Computed values

1. GeSiCSn [Pmm2], at 16 GPa: LDA calculated energy band gap 0.0 eV